Simulation summary

HSE06 on r2SCAN+rVV10 geometries predicts that a 5-layer stack of WS2 in AbA CaC AbA CaC AcA stacking (stacking listed bottom to top, anions in uppercase) (remark: not checked against measurements) has a V_2 − V_1 (mean electrostatic potential at each layer's atoms, layers numbered from the bottom) of 54.4 mV, a V_3 − V_2 (mean electrostatic potential at each layer's atoms, layers numbered from the bottom) of -48.7 mV, a V_4 − V_3 (mean electrostatic potential at each layer's atoms, layers numbered from the bottom) of 48.5 mV and a V_5 − V_4 (mean electrostatic potential at each layer's atoms, layers numbered from the bottom) of -6.5 mV. optB86b-vdW gives 3L WSe2 (AbA CaC AbA) (stacking listed bottom to top, anions in uppercase) (remark: not checked against measurements) a V_2 − V_1 (mean electrostatic potential at each layer's atoms, layers numbered from the bottom) of 57.2 mV and a V_3 − V_2 (mean electrostatic potential at each layer's atoms, layers numbered from the bottom) of -57.2 mV.